formula; space group; case; theory; mean electron effective mass [electron masses]
ordered Ba2Hf0.5Zr0.5SnO6; No. 139; -; GGA-PBE; 0.30
2H-MoTe2; P63/mmc; sheet, 2 layers; vdW-DF-cx; 0.56
TiSnSi2O8; No. 156; -; r²SCAN; 1.11
ordered In0.25Ga0.75Se; No. 8; -; r2SCAN+D3(BJ); 0.14